monoclinic HfO2 (P2_1/c, no. 14), vanadium dopant on a Hf site, charge +2, spin 1/2, about C1 symmetry, nucleus: O with 3 Hf at 2.05 to 2.14 Å, 2.55 Å from the atom with the most spin | r2SCAN on HSE06 geometries (remark: a lower, rearranged state exists) | ¹⁷O quadrupole coupling constant -1.58 MHz | Voronoi atomic spin population ρ 0.139 electrons
alpha-Al2O3, Ge–Si complex (Ge_Al–Si_Al), charge +1, spin 1/2, about C1 symmetry, nucleus: O with 3 Al at 1.85 to 2.00 Å and 1 Ge at 1.87 Å, 1.87 Å from the atom with the most spin | hybrid DFT (HSE06) (remark: this charge is never the stable one; the sign means little, as η is near 1) | ¹⁷O quadrupole coupling constant -3.00 MHz | asymmetry parameter η 0.98
MgO, F–vacancy complex (F_O–Vac_Mg), charge 0, spin 1/2, about C4v symmetry, nucleus: O with 6 Mg at 2.08 to 2.14 Å, 2.94 Å from the atom with the most spin, mean of 4 alike | r2SCAN on HSE06 geometries (remark: HSE06, which gave the structure, may spread the hole too far) | ¹⁷O quadrupole coupling constant -0.74 MHz | Voronoi atomic spin population ρ 0.034 electrons